DFT results

Ca2HfIr3 intermetallic (No. 194), W_Hf, 16.7% W
functional: PBEsol
D(E) averaged from about 0.4 eV below to about 0.4 eV above EF: 0.650 states/eV per atom

V-phase Sc2AlSi2
functional: TM
D(E) averaged from about 0.2 eV below to about 0.2 eV above EF: 0.320 states/eV per atom

Hf3ZrC4 (P4/mmm), (110) surface, 4.6 Å film
functional: PBEsol
vacuum work function: 3.15 eV

Sc5Se4S (No. 87), Cl_Se, 1 in 12
functional: PBEsol
D(E) averaged from about 0.4 eV below to about 0.4 eV above EF: 0.540 states/eV per atom

PbCd2SeTe2 (No. 8), (010) face, 6.8 Å film
functional: HSE12s
calculated Eg: 1.81 eV

Zn2SnSiAs4 (No. 121)
functional: CAM-B3LYP
calculated largest energy gap near the Fermi level: 3.250 eV
calculated gap between the highest occupied and lowest unoccupied levels: 3.250 eV

Ba2In5Ga3 intermetallic (No. 115), neutral V_Ga (4-fold site), 30-atom cell, from the pure elements
functional: r2SCAN+SOC
remark: doubtful: it includes the strain energy of another functional's geometry
formation energy E_f: 0.54 eV

BaHgSnS4 (Ama2), Cs substituting for Ba, 1 in 4
functional: OFR2
remark: doubtful: it includes the strain energy of another functional's geometry
substitutional energy: 3.71 eV

lanthanum rhenium oxide La2ReO5 (No. 87), (100) face, 8.9 Å film
functional: HSE06
ionization potential (IP): 3.42 eV

Sr2SiO4 (No. 70), (010) face, 7.6 Å film
functional: r2SCAN
CBM depth below vacuum: 2.40 eV

2H-TaSe2 (No. 194), Mg_Ta, 1 in 8
functional: LDA
remark: doubtful: the cells may differ in a second way, such as a distortion that only some of them made, so their differences needn't come from the stated change
D(E) averaged from about 0.4 eV below to about 0.4 eV above EF: 0.593 states/eV per atom

Sc3Hf3MnBi2 (P-62m)
functional: PBEsol
D(E) averaged from about 0.4 eV below to about 0.4 eV above EF: 1.002 states/eV per atom
DOS spin polarization near EF: 6.88 %
largest atomic spin magnetic moment: 0.948 Bohr magnetons

CrPtPdNi intermetallic (No. 22), neutral Pd_Cr, 32-atom cell
functional: PBEsol
D(E) averaged from about 0.4 eV below to about 0.4 eV above EF: 1.137 states/eV per atom
DOS spin polarization near EF: 4.75 %
total magnetization of the cell: 3.168 Bohr magnetons
largest atomic spin magnetic moment: 2.396 Bohr magnetons

Rb2NaNbOF5 (No. 107), neutral V_F (4-fold site), 30-atom cell, from the pure elements
functional: HSE06
remark: doubtful: it includes the strain energy of another functional's geometry
formation energy E_f: 5.88 eV

monazite-type LaAsO4, Ge_As, 1 in 4
functional: r2SCAN
total magnetization of the cell: 1 Bohr magnetons
largest atomic spin magnetic moment: 0.614 Bohr magnetons

MgIn4Ga4 intermetallic (No. 139), (001) face, 9.4 Å film
functional: GAM
vacuum work function: 3.82 eV

lithium rhenium bromide Li2ReBr6 (No. 162), 2D slab, 2 layers
functional: rVV10
remark: not the ground state
cleavage energy Ecl: 0.26 J m⁻²

BaPt2InSn (P21/m), (010) surface, 9.3 Å film
functional: PBEsol
surface formation energy: 0.85 J m⁻²

CaIn2Bi2 intermetallic (No. 194), Ta_Ca, 1 in 6
functional: mBEEF
remark: doubtful: the moment doesn't fit the electron count, so bands are partly filled on this k-mesh
total magnetization of the cell: 1.245 Bohr magnetons
largest atomic spin magnetic moment: 0.851 Bohr magnetons

Cs2CuAgCrTe4 (No. 8)
functional: PBEsol+DMFT
long-time d-shell moment in the paramagnet (maximum over sites): 3.541 Bohr magnetons
maximum equal-time d-shell moment: 3.730 Bohr magnetons

Ca2MnWN4 (Pmn21)
functional: r2SCAN+rVV10
largest atomic spin magnetic moment: 4.056 Bohr magnetons

Y2Sc4Ge3O2 (I4/mmm), neutral Y vacancy, 33-atom cell, from the pure elements
functional: PBEsol
formation energy E_f: 3.52 eV

calcium platinum palladium boride CaPt3PdB (No. 191), Sr_Ca (18-fold site), 16.7% Sr
functional: r2SCAN+SOC
D(E) averaged from about 0.4 eV below to about 0.4 eV above EF: 0.410 states/eV per atom

CaPtAl intermetallic, (10-10)-cut slab, about 12 Å thick (on the ordered crystal's own axes)
functional: N12
vacuum work function: 2.32 eV